Simulation summary

CaCoO3 in Cmcm by r2SCAN (remark: the magnetic order is undecided) => highest magnetic moment on any atom 0.66 Bohr magnetons, saturation magnetisation μ_0M_s 0.24 T, magnitude of the spin polarisation of the Fermi-level density of states 100 %, ferromagnetic stabilization energy relative to the lowest competing magnetic order 3 meV per magnetic atom
Al2GeMn5 in I4/mmm by r2SCAN => highest magnetic moment on any atom 3.81 Bohr magnetons, saturation magnetisation μ_0M_s 0.00 T, magnitude of the spin polarisation of the Fermi-level density of states 0.00 %, ferromagnetic stabilization energy relative to the lowest competing magnetic order -83 meV per magnetic atom